## CsNdS2 (R-3m), electrons
HSE06 hybrid DFT results
Seebeck coefficient α for a doping density of 1e+18/cm³ at 600 K: -608 μV/K
Seebeck coefficient α for a doping density of 1e+19/cm³ at 600 K: -410 μV/K
Seebeck coefficient α for a doping density of 1e+20/cm³ at 600 K: -219 μV/K
Seebeck coefficient α for a doping density of 1e+21/cm³ at 600 K: -73 μV/K

## FeSi4P4 (P1), holes
HSE06 + spin-orbit coupling results
Seebeck coefficient α for a doping density of 1e+18/cm³ at 600 K: 619 μV/K
Seebeck coefficient α for a doping density of 1e+19/cm³ at 600 K: 423 μV/K
Seebeck coefficient α for a doping density of 1e+20/cm³ at 600 K: 244 μV/K
Seebeck coefficient α for a doping density of 1e+21/cm³ at 600 K: 127 μV/K

## Sr3Al2Ge2 (Immm), holes
r2SCAN + spin-orbit coupling results
remark: The undoped crystal's own electrons and holes change the coefficient by 10 μV/K or more up to 10²¹ per cm³ at 300 K, up to 10²¹ at 600 K and up to 10²¹ at 900 K, and the second set's often at heavier doping and lower temperature too. Those values, of which some even have their sign reversed, hang on the overlap, and on giving electrons and holes the same relaxation time. r2SCAN can close a real gap. HSE06 gives these bands no gap
Seebeck coefficient α for a doping density of 1e+18/cm³ at 600 K: -5 μV/K
Seebeck coefficient α for a doping density of 1e+19/cm³ at 600 K: -5 μV/K
Seebeck coefficient α for a doping density of 1e+20/cm³ at 600 K: -5 μV/K
Seebeck coefficient α for a doping density of 1e+21/cm³ at 600 K: -10 μV/K

## germanium oxide (C2, No. 5), holes
r2SCAN + spin-orbit coupling results
remark: The holes are so heavy that they may hop rather than move in bands, which the calculation assumes
Seebeck coefficient α for a doping density of 1e+18/cm³ at 600 K: 817 μV/K
Seebeck coefficient α for a doping density of 1e+19/cm³ at 600 K: 619 μV/K
Seebeck coefficient α for a doping density of 1e+20/cm³ at 600 K: 421 μV/K
Seebeck coefficient α for a doping density of 1e+21/cm³ at 600 K: 226 μV/K

## Sr3Sc(BO3)3 (R-3, No. 148), holes
HSE06 + spin-orbit coupling results
remark: The holes are so heavy that they may hop rather than move in bands, which the calculation assumes
Seebeck coefficient α for a doping density of 1e+18/cm³ at 600 K: 810 μV/K
Seebeck coefficient α for a doping density of 1e+19/cm³ at 600 K: 612 μV/K
Seebeck coefficient α for a doping density of 1e+20/cm³ at 600 K: 413 μV/K
Seebeck coefficient α for a doping density of 1e+21/cm³ at 600 K: 212 μV/K

## Mg3Ta2O8 (C2/c), electrons
r2SCAN + spin-orbit coupling results
remark: The electrons are so heavy that they may hop rather than move in bands, which the calculation assumes
Seebeck coefficient α for a doping density of 1e+18/cm³ at 600 K: -823 μV/K
Seebeck coefficient α for a doping density of 1e+19/cm³ at 600 K: -624 μV/K
Seebeck coefficient α for a doping density of 1e+20/cm³ at 600 K: -426 μV/K
Seebeck coefficient α for a doping density of 1e+21/cm³ at 600 K: -228 μV/K

## MgHgSn2P4 (I-4, No. 82), holes
r2SCAN + spin-orbit coupling results
remark: The undoped crystal's own electrons and holes change the coefficient by 10 μV/K or more up to 10¹⁸ per cm³ at 900 K, and the second set's often at heavier doping and lower temperature too. Those values hang on the gap, and on giving electrons and holes the same relaxation time. r2SCAN usually makes a gap too narrow. HSE06 gives these bands a gap of 1.33 eV
Seebeck coefficient α for a doping density of 1e+18/cm³ at 600 K: 653 μV/K
Seebeck coefficient α for a doping density of 1e+19/cm³ at 600 K: 455 μV/K
Seebeck coefficient α for a doping density of 1e+20/cm³ at 600 K: 264 μV/K
Seebeck coefficient α for a doping density of 1e+21/cm³ at 600 K: 104 μV/K

## BaHfOS2 (P4/mmm, No. 123), holes
r2SCAN + spin-orbit coupling results
Seebeck coefficient α for a doping density of 1e+18/cm³ at 600 K: 750 μV/K
Seebeck coefficient α for a doping density of 1e+19/cm³ at 600 K: 553 μV/K
Seebeck coefficient α for a doping density of 1e+20/cm³ at 600 K: 357 μV/K
Seebeck coefficient α for a doping density of 1e+21/cm³ at 600 K: 178 μV/K

## ZrAl8C7 (R-3m), electrons
r2SCAN + spin-orbit coupling results
remark: The undoped crystal's own electrons and holes change the coefficient by 10 μV/K or more up to 10²⁰ per cm³ at 300 K, up to 10²⁰ at 600 K and up to 10²⁰ at 900 K, and the second set's often at heavier doping and lower temperature too. Those values hang on the overlap, and on giving electrons and holes the same relaxation time. r2SCAN can close a real gap. HSE06 gives these bands a gap of 0.30 eV
Seebeck coefficient α for a doping density of 1e+18/cm³ at 600 K: -67 μV/K
Seebeck coefficient α for a doping density of 1e+19/cm³ at 600 K: -69 μV/K
Seebeck coefficient α for a doping density of 1e+20/cm³ at 600 K: -79 μV/K
Seebeck coefficient α for a doping density of 1e+21/cm³ at 600 K: -41 μV/K

## Cd5TeSe4 (P3m1, No. 156), electrons
HSE06 + spin-orbit coupling results
Seebeck coefficient α for a doping density of 1e+18/cm³ at 600 K: -301 μV/K
Seebeck coefficient α for a doping density of 1e+19/cm³ at 600 K: -124 μV/K

## SrAlSi5O2N7 (P1, No. 1), electrons
r2SCAN + spin-orbit coupling results
Seebeck coefficient α for a doping density of 1e+18/cm³ at 600 K: -486 μV/K
Seebeck coefficient α for a doping density of 1e+19/cm³ at 600 K: -291 μV/K
Seebeck coefficient α for a doping density of 1e+20/cm³ at 600 K: -119 μV/K

## thallium bismuth disulfide (R-3m, No. 166), holes
r2SCAN + spin-orbit coupling results
remark: The undoped crystal's own electrons and holes change the coefficient by 10 μV/K or more up to 10¹⁸ per cm³ at 300 K, up to 10¹⁹ at 600 K and up to 10¹⁹ at 900 K, and the second set's often at heavier doping and lower temperature too. Those values, of which some even have their sign reversed, hang on the gap, and on giving electrons and holes the same relaxation time. r2SCAN usually makes a gap too narrow. HSE06 gives these bands a gap of 0.27 eV
Seebeck coefficient α for a doping density of 1e+18/cm³ at 600 K: 57 μV/K
Seebeck coefficient α for a doping density of 1e+19/cm³ at 600 K: 211 μV/K
Seebeck coefficient α for a doping density of 1e+20/cm³ at 600 K: 155 μV/K
Seebeck coefficient α for a doping density of 1e+21/cm³ at 600 K: 88 μV/K

## Ag2In2Te3S (C2), electrons
HSE06 + spin-orbit coupling results
Seebeck coefficient α for a doping density of 1e+18/cm³ at 600 K: -302 μV/K
Seebeck coefficient α for a doping density of 1e+19/cm³ at 600 K: -133 μV/K
Seebeck coefficient α for a doping density of 1e+20/cm³ at 600 K: -44 μV/K

## C4H12CaO10 (P-1), electrons
r2SCAN + spin-orbit coupling results
remark: The electrons are so heavy that they may hop rather than move in bands, which the calculation assumes
Seebeck coefficient α for a doping density of 1e+18/cm³ at 600 K: -749 μV/K
Seebeck coefficient α for a doping density of 1e+19/cm³ at 600 K: -551 μV/K
Seebeck coefficient α for a doping density of 1e+20/cm³ at 600 K: -352 μV/K
Seebeck coefficient α for a doping density of 1e+21/cm³ at 600 K: -156 μV/K

## CuAlSeS (Cc), holes
r2SCAN + spin-orbit coupling results
Seebeck coefficient α for a doping density of 1e+18/cm³ at 600 K: 654 μV/K
Seebeck coefficient α for a doping density of 1e+19/cm³ at 600 K: 457 μV/K
Seebeck coefficient α for a doping density of 1e+20/cm³ at 600 K: 272 μV/K
Seebeck coefficient α for a doping density of 1e+21/cm³ at 600 K: 142 μV/K

## y-YDS, holes
HSE06 + spin-orbit coupling results
remark: The holes are so heavy that they may hop rather than move in bands, which the calculation assumes
Seebeck coefficient α for a doping density of 1e+18/cm³ at 600 K: 786 μV/K
Seebeck coefficient α for a doping density of 1e+19/cm³ at 600 K: 588 μV/K
Seebeck coefficient α for a doping density of 1e+20/cm³ at 600 K: 390 μV/K
Seebeck coefficient α for a doping density of 1e+21/cm³ at 600 K: 193 μV/K